Calculated properties

rhombohedral HfSi₅N₈ (R-3m, no. 166), at the lattice parameters of GeSi₅N₈; PBE0@PBE; theoretical band gap 3.87 eV
Nb2CAs MAX phase (P63/mmc), -1.5% biaxial strain in the (0001) plane; LDA (VWN); theoretical band gap 0.00 eV; vs lab value: unstrained Nb2CAs (MAX phase, P63/mmc): band gap = 0 eV (a metal, no gap)